DFT results

crystal	symmetry	functional	result
U2Cu2As3O	P4/nmm	r2SCAN	electrons per atom (filled shells, U 6d) 2.2; band centre from the Fermi level (filled shells, U 6d) -4.15 eV; electrons per atom (filled shells, U 5f) 2.9; band centre from the Fermi level (filled shells, U 5f) -0.77 eV; electrons per atom (filled shells, Cu 3d) 9.7; band centre from the Fermi level (filled shells, Cu 3d) -3.18 eV
Cu2ZnAl	P4/mmm	r2SCAN	interband ε2 (0.5 eV) 27; interband ε2 (0.75 eV) 33; interband ε2 (1 eV) 11; interband ε2 (1.25 eV) 8.7; interband ε2 (1.5 eV) 7.6; interband ε2 (2 eV) 25
Y8RhGa2	C2/m	r2SCAN	reflectance (450 nm) 46 %; reflectance (550 nm) 52 %; reflectance (633 nm) 54 %; reflectance (650 nm) 55 %
WOI3	P42/mnm	r2SCAN+U+rVV10	nearest neighbours (W–O) 1.89 Å; nearest neighbours (W–I) 2.68 Å